DFT results

[r2SCAN+D3(BJ)] ordered HfS1.2Te0.8 (space group P3m1, no. 156), substitutional Se impurity at the S site (Se_S) (site 2 of 6), 1/18 substitution: cell length a = 3.754 angstrom, unit-cell edge length c = 31.43 angstrom, mean dopant-site bond length (CN = 3) = 2.689 angstrom, volume change per atom = 0.467 %
[HISS] Sc4Pt2CuZn (space group R-3m), (11-20) surface, 4.6 Å film: work function φ = 3.62 eV
[GAM] Al5Co2Rh2Ru(010) surface (space group Cm, no. 8), film 6.2 angstroms in thickness: calculated bandgap energy = 0.00 eV
[hybrid DFT (HSE06)] Ni2TiHfSi2(11-20) surface (space group R3m, no. 160), film 4.0 angstroms in thickness: calculated bandgap energy = 0.66 eV
[SCAN] RhCa2N2 (space group I4/mmm, no. 139) (remark: doubtful: it includes the strain energy of another functional's geometry): formation enthalpy = -0.71 eV/atom
[SG4] Rh3Ru(10-10) surface (space group P6_3/mmc, no. 194), film 9.3 angstroms in thickness: surface energy per unit area = 2.75 J/m2
[DFT (r2SCAN)] Ga4La3Cl (space group I4/mcm, no. 140), substitutional S impurity at the Cl site (S_Cl), 1/4 substitution: density of states N(E) averaged over approximately EF ± 0.4 eV = 0.329 states/eV per atom
[optPBE-vdW] InMn4Hf (space group F-43m, no. 216): density of states N(E) averaged over approximately EF ± 0.4 eV = 1.547 states/eV per atom, spin polarization P close to the Fermi level = -5.30 %, max. atomic spin moment ms = 2.198 μ_B
[vdW-DF2] AlY3S (space group R-3m, no. 166): mean atomic volume = 28.6 Å³ per atom
[DFT-PBEsol] Ni4HfMg3(110) surface (space group P4/mmm, no. 123), film 10.9 angstroms in thickness: surface energy per unit area = 1.49 J/m2
[hybrid DFT (HSE06)] Al4Mo11Nb (space group I-42m, no. 121), neutral Nb on the Mo site (Nb_Mo) (site 3 of 3), cell size N_atoms = 32 (remark: doubtful: the average over energy may be far from the value at the Fermi level itself, and can even change the other way): density of states N(E) averaged over approximately EF ± 0.4 eV = 0.295 states/eV per atom
[DFT-PBEsol] Sc2InN (space group Cmcm), (001) surface, 6.7 Å film: density of states N(E) averaged over approximately EF ± 0.2 eV = 0.609 states/eV per atom